Simulation summary

- TaRuP (F-43m, No. 216): r2SCAN meta-GGA average volume per atom 16 Å^3/atom